Calculated properties

[r2SCAN meta-GGA] amorphous Ga2O3, O atom (bonded to 3 Ga; 3.59 Å from the defect) at an O vacancy (charge 0; the missing O was bonded to 3 Ga; nearest metals Ga at 1.4 Å, Ga at 1.8 Å, Ga at 2.2 Å, Ga at 2.8 Å and Ga at 3.0 Å) (remark: not checked against measurements; a learned potential made the glass; with the core hole its sign may differ): initial-state chemical shift of the O 1s binding energy from its mean in the defect-free film = 0.07 eV, initial-state O 1s core-level binding energy shift relative to the same atom in the defect-free structure = 0.10 eV